First-principles data

Compound & Space group & Case & Theory & Remark & Sb impurity formation energy, referenced to bulk Sb and diamond [eV] \\
\hline
NbC & Fm-3m & Sb on C's site & RPBE on r2SCAN geometries & not checked against measurements; the ideal crystal is unstable in this method & 6.92 \\